Calculated properties

* monoclinic Fe₄Co₆AlGa in C2/m, No. 12: OFR2 (remark: doubtful: it includes the strain energy of another functional's geometry) mixing energy relative to Fe₂Co₃Al and Fe₂Co₃Ga in the Cmmm structure 0.038 meV atom⁻¹